DFT results

rutile titanium dioxide in P42/mnm, (001) in-plane biaxial strain of +1% by DFT (PBEsol) → energy relative to the unstrained structure 2.070 meV/atom, mean biaxial stress (tension positive) 3.538 GPa
tungsten disulfide (WS2) in P63/mmc, (0001) in-plane biaxial strain of +1.2% by GFN1-xTB (tight binding) → energy relative to the unstrained structure 3.559 meV/atom, mean biaxial stress (tension positive) 2.729 GPa
In2Al2P3As in R3m, on the lattice of In2Ga2P3As by HSE06 hybrid DFT → theoretical Eg 1.5 eV
HfZrSnSe6, sheet by DFT-LDA → work function 5.9 eV
Ba3V2Ge4O14 in C2 by PBE+U → E_form -2.6 eV per atom
NaGaBiI in P63mc by PET-OMAD-S (machine-learned potential) → V/N 41 Å³/atom
BC8 tin, uniaxially strained by -1% along [001] by PET-MAD-S 1.6 (machine-learned potential) → energy relative to the unstrained structure 0.538 meV/atom, uniaxial stress σ (positive in tension) -0.542 GPa
CsCl-type ruthenium monosilicide, +3% biaxial (110) strain at constant perpendicular cell length by r2SCAN meta-GGA → minimum optical phonon frequency ω_min at the Γ point (imaginary modes negative) 142.9 cm^-1
copper(I) fluoride (CuF) in P63/mmc by DFT (PBEsol) → density 5.115 g/cm³, mean nearest-neighbour distance 2.022 Å, lattice constant a 3.502 Å, lattice constant c 5.047 Å, mean bond length between the Cu site and its 4 nearest neighbours 2.147 Å
Si5C3Ge2 in Cm, uniaxial ε_[001] = +3.6%, ε⊥ = 0 by DFT (PBEsol) → electronic density of states near the Fermi level (within about 0.2 eV) 0.223 states/eV per atom, uniaxial stress σ (positive in tension) 7.485 GPa
NbAg3 in Pm-3m, at the lattice parameters of VAg3 by DFT (PBE) (remark: without LO-TO splitting) → maximum zone-center phonon frequency (no LO-TO splitting) 154 cm^-1
indium fluoride (InF3) in Pm-3m, at the lattice parameters of ScF3 by PBE0 → theoretical min. direct gap 8.607 eV [measured: unstrained InF3 (R-3c): band gap 8.2 eV]
Sr2TiMoS6 in I4/m by MACE-MPA-0 (machine-learned potential) → elastic stiffness constant C44 21.83 GPa, ν (Hill average) 0.333, longitudinal sound velocity vl (polycrystalline) 5.240 km s⁻¹, shear sound speed (polycrystalline) 2.624 km s⁻¹, Debye temperature (elastic) 314.8 K
TlGaF4 in I-4m2 by HSE06@PBE → theoretical Eg 5.5 eV
Bi2MnFeO6 in R3 by DFT (PBEsol) → electronic density of states near the Fermi level (within about 0.2 eV) 0.409 states/eV per atom, spin polarization near the Fermi level -96.46 %, maximum local spin moment 3.470 μB
monoclinic nickel diphosphide by DFT (PBE) (remark: without LO-TO splitting) → maximum zone-center phonon frequency (no LO-TO splitting) 446 cm^-1